First-principles data

formula & symmetry & case & theory & remark & result \\
\hline
Ta3Mn3Ir3Al2Tl & Imm2 & -2.25% biaxial strain in the (001) plane, other dimensions held & PET-OMat-S (machine-learned potential) & - & softest optical mode frequency at q = 0 (negative if unstable) 97.71 cm^-1 \\
RbMg$_4$P$_2$As & P4/mmm, No. 123 & - & DFT (PBEsol) & - & softest optical mode frequency at q = 0 (negative if unstable) 33.66 cm^-1; ε$_∞$ (isotropic average) 6.959; lattice thermal conductivity at 300 K, averaged over x, y and z 1.938 W/(m K); in-plane (⊥ c) lattice thermal conductivity at 300 K 2.665 W/(m K); c-axis component of the lattice thermal conductivity tensor at 300 K 0.483 W/(m K); average κ$_L$ at 300 K (isotopically pure) 1.983 W/(m K) \\
Ga$_5$Al$_2$PAs$_6$ & R3m, No. 160 & - & DFT (PBEsol) & - & softest optical mode frequency at q = 0 (negative if unstable) 34.76 cm^-1 \\
CaIn$_2$O$_4$ & Fd$\bar{3}$m, No. 227 & (001) biaxial strain, ε = -2.4% & SevenNet-0 (machine-learned potential) & - & softest optical mode frequency at q = 0 (negative if unstable) 78.20 cm^-1 \\
SnPtS$_4$ & P2/m, No. 10 & - & PET-OMAD-S (machine-learned potential) & - & softest optical mode frequency at q = 0 (negative if unstable) 46.85 cm^-1 \\
Ta5Ru3 & P4/mmm & - & MACE-MPA-0 (machine-learned potential) & - & softest optical mode frequency at q = 0 (negative if unstable) 54.85 cm^-1 \\
NiPt2Au9 & C2/m & +3% biaxial strain in the (001) plane, other dimensions held & DFT (PBEsol) & - & softest optical mode frequency at q = 0 (negative if unstable) 39.43 cm^-1 \\
AlB2-type ZrB$_2$ & - & under +1.5% shear between [0001] and [1$\bar{1}$00] & PET-MAD-S 1.6 (machine-learned potential) & - & softest optical mode frequency at q = 0 (negative if unstable) 415.6 cm^-1 \\
K$_2$PdH$_6$ & Fm$\bar{3}$m, No. 225 & - & DFT (PBEsol) & - & softest optical mode frequency at q = 0 (negative if unstable) 114.7 cm^-1; ε$_∞$ (isotropic average) 2.947; directionally averaged long-wavelength refractive index 1.717; double refraction (n$_e$ − n$_o$) 0.000 \\
Bi$_2$Te$_2$O$_7$ & C2/m, No. 12 & - & DFT (PBEsol) & - & softest optical mode frequency at q = 0 (negative if unstable) -72.67 cm^-1; ε$_∞$ (isotropic average) 5.467; directionally averaged long-wavelength refractive index 2.338 \\
AgCu$_3$Al$_2$ & Cmmm, No. 65 & - & EAM (force field) & doubtful: it relaxed to a cell whose proportions differ from the given one's by over 8% & softest optical mode frequency at q = 0 (negative if unstable) 113.7 cm^-1 \\
NaLi$_2$AgI$_4$ & I$\bar{4}$2m, No. 121 & -4.5% [110] uniaxial strain & DFT (r2SCAN) & - & softest optical mode frequency at q = 0 (negative if unstable) 31.35 cm^-1; ε$_∞$ (isotropic average) 3.221; directionally averaged long-wavelength refractive index 1.795 \\